First-principles data

DFT (r2SCAN) predicts that the silver/Cd₂SeTe (110) metal-semiconductor junction has a γ_int of 0.659 J m-2. DFT (r2SCAN) gives TaC on GaP(110) a γ_int of 1.03 J m-2. DFT (r2SCAN) gives the Zr₅Si₃/zinc sulfide (110) metal-semiconductor junction a γ_int of -0.386 J m-2. DFT (r2SCAN) predicts that the tin/SiGe (110) metal-semiconductor junction has a γ_int of 0.559 J m-2. DFT (r2SCAN) predicts that the AuGa₂/boron arsenide (110) metal-semiconductor junction has a γ_int of 1.06 J m-2. DFT (r2SCAN) gives Y on ZnS(110) a γ_int of -4.98 J m-2. DFT (r2SCAN) predicts that the Lu₃Si₅/silicon (111) metal-semiconductor junction has a γ_int of 0.314 J m-2. DFT (r2SCAN) predicts that the palladium/beryllium telluride (001) metal-semiconductor junction has a γ_int of -0.501 J m-2. DFT (r2SCAN) gives the ruthenium/InAlP₂ (110) metal-semiconductor junction a γ_int of 1.02 J m-2. DFT (r2SCAN) gives the titanium/beryllium telluride (001) metal-semiconductor junction a γ_int of 0.0443 J m-2. DFT (r2SCAN) predicts that the iridium/zinc sulfide (110) metal-semiconductor junction has a γ_int of 1.80 J m-2. DFT (r2SCAN) gives Ru on In2AsP(110) a γ_int of 0.923 J m-2.